formula & symmetry & case & theory & ΔE$_f$ [eV] \\
\hline
LaPdHg & P31m & neutral Hg vacancy, 27-atom supercell, referenced to the pure elements & DFT-r2SCAN & 1.66 \\